Simulation summary

compound & case & method & entropy at 298 K and 1 bar relative to the separated reactants [J/(mol K)] & total Hirshfeld charge on the first reactant's atoms [e] \\
\hline
pre-reaction complex of the gas-phase protolysis RhCl(CO)$_2$ + N$_2$H$_4$ → Rh(NH$_2$NH)(CO)$_2$ + HCl & singlet & ωB97X-D3(BJ) & -166.7 & -0.21 \\